Ba3TaP3O (Pnma, no. 62) / DFT-HSE06 / computed smallest direct gap: 1.78 eV
Ba2TaNb4O9 (P4/mmm, no. 123) / DFT-r2SCAN / net spin moment: 0.00 μB per atom
LiLuTeS (R3m) / Boltzmann equation in r²SCAN / mean fractional phonon linewidth ⟨Γ/ω⟩ at T = 300 K from r²SCAN: 12.5 %
zinc sulphate (Cmcm, no. 63), temperature: 300 / Boltzmann equation in PET-MAD, on a structure that the potential relaxed and DFT didn't / κC/(κP + κC) at 300 K (phonon BTE, ML potential): 11.36 % / relative weight of the four-phonon channel in the scattering of phonons that carry heat, from MLIP-based Boltzmann transport at 300 K: 13.1 % / MFP below which phonons contribute 50% of κ_lat at 300 K (ML potential, BTE): 8.3 nm / a-axis lattice thermal conductivity at 300 K (BTE, machine-learned potential): 3.48 W/mK / lattice thermal conductivity κb at 300 K from BTE calculations with an ML potential: 2.90 W/mK / c-axis κ_lat at 300 K from Boltzmann transport with a machine-learned force field: 2.15 W/mK
Hf5Ge3N (P63/mcm, no. 193) / r²SCAN, for the best-conducting or the mean polarisation (remark: above a zero of ε1 at 1.39 eV that is too damped to count) / lowest plasmon energy (best-conducting or mean polarization): 18.77 eV
SrTl7 (Fm-3m, no. 225) / DFT-r2SCAN / modulus of rigidity: 10 GPa / modulus of elasticity: 28 GPa
Ti3AlC (P4/mbm, no. 127) / DFT-r2SCAN / electron-phonon resistivity at 300 K: 40.2 μΩ cm
MgCdGe2P4 (I-4) / r²SCAN+rVV10 / ρ_calc: 3.83 g/cm³ / E_hull (compound itself excluded from the hull): 5 meV atom⁻¹ / cohesive energy per atom: 3.46 eV/atom
AgNiCo3O8 (C2/m) / r²SCAN+U / ρ_calc: 5.25 g/cm³ / E_hull (compound itself excluded from the hull): 108 meV atom⁻¹
PtAlO4 (I41md, no. 109), (100) slab / DFT-r2SCAN / work function: 7.11 eV
Li2CdGeS4 (Pmn21, no. 31) / DD-RSH-CAM with spin-orbit coupling / computed band-gap energy: 4.34 eV [measured: band gap = 3.15 eV]
Ba3Fe2O6 (P21/c, no. 14) / r²SCAN+U / net spin moment: 0.00 μB per atom
Cd2ZnSe3 (Imm2, no. 44) / r²SCAN+rVV10 / ρ_calc: 5.56 g/cm³ / E_hull (compound itself excluded from the hull): 8 meV atom⁻¹ / cohesive energy per atom: 2.83 eV/atom
PtAl5 (I4/mcm) / DFT-r2SCAN / volume: 16.8 A^3/atom
ScCuGa5 (P4/mmm, no. 123) / DFT-r2SCAN / ω_log (r2SCAN): 12.7 meV / defect-free London length λL with the r2SCAN functional: 39 nm / r2SCAN superconducting coherence length in the clean limit: 331 nm / Fermi-surface variation of the superconducting energy gap Δ calculated with r2SCAN: 46 % / r2SCAN-calculated λ × mean-squared phonon energy: 157 meV²
C4N4Te (P212121, no. 19) / evGW0 / computed band-gap energy: 4.12 eV
Chevrel-phase YMo6S8, (11-20) slab / DFT-r2SCAN / specific surface energy: 0.57 J/m²
Pb3SnO8 (P3221, no. 154), (21-30) slab / DFT-r2SCAN (remark: perhaps lowered by a distortion) / specific surface energy: 0.19 J/m²
Hf3O3N2 (Cmcm) / DFT-HSE06 / computed smallest direct gap: 4.74 eV / computed fundamental gap including spin–orbit effects: 4.58 eV / ρ_calc: 9.08 g/cm³ / E_hull (compound itself excluded from the hull): 24 meV atom⁻¹
Fe3Ni2 (P4/mmm) / r²SCAN+DMFT at 600 K with a fixed double counting, paramagnetic, with an assumed rate for phonons / electrical resistivity at 600 K from dynamical mean-field theory: 74 μΩ cm / DMFT Seebeck coefficient at 600 K: -3.4 μV K⁻¹
LiPtPb4 (I4/mcm, no. 140) / DFT-r2SCAN / volume: 24.9 A^3/atom
MgSn(BO3)2 (R-3) / TASK / computed smallest vertical gap minus fundamental gap at the TASK level: 0.13 eV
GeAs3S6 (R3, no. 146) / r²SCAN, from the optical spectrum / free-carrier plasma frequency ωp: 1.70 eV
BaPd2As2 (P4/mmm, no. 123) / DFT-r2SCAN / electron-phonon resistivity at 300 K: 27.5 μΩ cm
Mn2O(BO3) (P21/c, no. 14) / r²SCAN+U (remark: without LO-TO splitting) / highest phonon wavenumber at q = 0 (without LO–TO splitting): 1362 cm-1
Zn3BeS4 (R3m, no. 160) / Boltzmann equation in r²SCAN / relative coherence contribution to the lattice thermal conductivity at 300 K (BTE, r2SCAN): 1.82 % / κL anisotropy (max/min) at 300 K from the r²SCAN phonon BTE: 1.15 / r2SCAN BTE phonon thermal conductivity κph in the direction of poorest heat conduction at 300 K: 16.82 W/mK / mean phonon Γ/ω at 300 K (r2SCAN BTE): 1.16 % / Tr(κL)/3 (r2SCAN, T = 300 K): 18.5 W/mK
Ti3Co2Zn3 (R-3m, no. 166) / DFT-r2SCAN / bulk modulus B0: 129 GPa
Cu2ZrSe2S (C2/m, no. 12) / derived from AMSET without the carriers' screening of phonons (r²SCAN's bands fitted to HSE06's, with spin-orbit coupling), and from the phonons' Boltzmann equation (r²SCAN) / figure of merit zT at 600 K and optimal electron doping, with κl scaled from its 300 K value: 0.519
Sr3GaN3 (P63/m, no. 176) / DFT-HSE06 / largest eigenvalue of the κl tensor at 300 K (HSE06 + BTE): 6.37 W/mK / ΔκL/κL from natural to isotopically pure composition (HSE06, 300 K): 0.3 %
BaZnOTe (R3m, no. 160) / DFT-r2SCAN / E_f: -1.84 eV/atom
La3Mg7In4 (C2/m, no. 12), (201) slab / r²SCAN+rVV10 / work function: 3.17 eV
Heusler Fe2VAl / DFT-r2SCAN / net spin moment: 0.00 μB per atom